DFT results

compound  symmetry  theory  atomic volume [Å3/atom]
LaSiTe3  P2_1/c, #14  r2SCAN+rVV10  32.1